First-principles data

surface reaction NbCl₅* → NbCl₄* + Cl* on silicon-terminated NbSi₂(10-12) precovered with 3.3 N(CH₃)₂/nm², slab area 1.53 × 10⁻¹⁴ cm² per cell
functional: rev-vdW-DF2
remark: the saddle has no imaginary mode on a rigid slab; the surface itself rearranges; the layer rearranges into a higher form than its reference, and a lower one may exist; the search may have missed a lower arrangement of the layer
Nb-Cl separation at the saddle point for the dissociating bond: 3.60 angstrom
net Bader charge of the adsorbate at the transition state: -1.65 e
zero-point energy contribution to the forward activation barrier: -0.01 eV